Computed values

the reaction WO2* → WO* + O* on Si-terminated tetragonal WSi2(112); rev-vdW-DF2; W-O distance in the transition state (breaking bond): 2.54 Å; magnitude of the transition state's imaginary frequency (rigid slab): 189 cm-1; net Bader charge on the adsorbate in the transition state: -1.25 e; zero-point correction to the forward barrier: -0.04 eV